DFT results

We ran rev-vdW-DF2 on monoclinic ReMoS4 (space group C2/m, monoclinic) and found that its DOS within ~0.4 eV of E_F is 0.443 states/eV per atom.
When cubic PdSe2 is calculated with r²SCAN, the DOS within ~0.4 eV of E_F is 0.545 states/eV per atom.
When PtAu (space group P4/mmm) is calculated with GGA-PBE (remark: doubtful), the DOS within ~0.4 eV of E_F is 0.815 states/eV per atom.
When a neutral tantalum monovacancy (V_Ta) in cubic Ru3Ta (space group Pm-3m, cubic) (supercell size: 32 atoms) is calculated with GGA-PBEsol, the DOS within ~0.4 eV of E_F is 1.142 states/eV per atom.